HSE06 gives Cu at the Ga position (CuGa) in zinc-blende gallium monophosphide (charge -1, spin 1/2, about C1 symmetry, nucleus: P with 1 Cu at 2.29 Å and 3 Ga at 2.33 to 2.36 Å, 2.29 Å from the atom with the most spin) (remark: the isotropic part lacks core polarization) a principal ³¹P hyperfine value (smallest in size) of 75.8 MHz, a principal ³¹P hyperfine value (middle in size) of 77.9 MHz and a principal ³¹P hyperfine value (largest in size) of 196 MHz.